Computed values

With r2SCAN, we obtain for trigonal TmGdRb2O4 in P-3m1, #164 a Tm–O nearest-neighbor distance of 2.29 angstrom, a Gd–O nearest-neighbor distance of 2.33 angstrom and a Rb–O nearest-neighbor distance of 2.90 angstrom.
With r2SCAN, we obtain for monoclinic Ir2MgSc8 in C2/m, #12 a Sc–Ir nearest-neighbor distance of 2.66 angstrom and a Sc–Mg nearest-neighbor distance of 3.02 angstrom.
With r2SCAN, we obtain for Ti2RhAu in I4/mmm a Ti–Au nearest-neighbor distance of 2.79 angstrom and a Ti–Rh nearest-neighbor distance of 2.79 angstrom.
With r2SCAN, we obtain for Ti2MnCo9 in R3m a Co–Co nearest-neighbor distance of 2.42 angstrom, a Ti–Co nearest-neighbor distance of 2.46 angstrom and a Mn–Co nearest-neighbor distance of 2.49 angstrom.
With r2SCAN, we obtain for rhombohedral Rh4Mg3Si in R-3m, #166 a Rh–Si nearest-neighbor distance of 2.47 angstrom and a Mg–Rh nearest-neighbor distance of 2.56 angstrom.
Calculations on orthorhombic Ga4Pt2MgSc in Amm2, #38 with r2SCAN yield a Pt–Ga nearest-neighbor distance of 2.55 angstrom, a Mg–Pt nearest-neighbor distance of 2.74 angstrom and a Sc–Pt nearest-neighbor distance of 2.74 angstrom.
Calculations on orthorhombic yttrium tantalate (YTaO4) in Cmc21, #36 with r2SCAN yield a Ta–O nearest-neighbor distance of 1.87 angstrom and an Y–O nearest-neighbor distance of 2.22 angstrom.
Calculations on tetragonal CaB2C in P42/mbc, #135 with r2SCAN yield a B–C nearest-neighbor distance of 1.57 angstrom and a Ca–C nearest-neighbor distance of 2.64 angstrom.
With r2SCAN, we obtain for inverse perovskite TlCa3N a Ca–N nearest-neighbor distance of 2.46 angstrom and a Ca–Tl nearest-neighbor distance of 3.48 angstrom.
Calculations on orthorhombic Pd6RhMg5 in Immm, #71 with r2SCAN yield a Mg–Pd nearest-neighbor distance of 2.65 angstrom and a Rh–Pd nearest-neighbor distance of 2.77 angstrom.
Calculations on monoclinic RbH2Cl3 in C2/c, #15 with r2SCAN yield a H–Cl nearest-neighbor distance of 1.37 angstrom and a Rb–Cl nearest-neighbor distance of 3.28 angstrom.
Calculations on Mg4Pt2InSi in P-6m2 with r2SCAN yield a Pt–In nearest-neighbor distance of 2.57 angstrom, a Pt–Si nearest-neighbor distance of 2.57 angstrom and a Mg–Pt nearest-neighbor distance of 2.81 angstrom.
Calculations on orthorhombic Ni3Co in Cmmm, #65 with r2SCAN yield a Co–Co nearest-neighbor distance of 2.45 angstrom and a Ni–Ni nearest-neighbor distance of 2.45 angstrom.
With r2SCAN+U, we obtain for monoclinic CuBa3Sb2O9 in Cc, #9 a Sb–O nearest-neighbor distance of 1.93 angstrom, a Cu–O nearest-neighbor distance of 1.97 angstrom and a Ba–O nearest-neighbor distance of 2.65 angstrom.
Calculations on tetragonal Al5TiSc4 in P4/mmm, #123 with r2SCAN yield a Ti–Al nearest-neighbor distance of 2.77 angstrom and a Sc–Al nearest-neighbor distance of 2.91 angstrom.
Calculations on orthorhombic InZnCa in Pnma, #62 with r2SCAN yield a Zn–In nearest-neighbor distance of 2.72 angstrom and a Ca–Zn nearest-neighbor distance of 3.22 angstrom.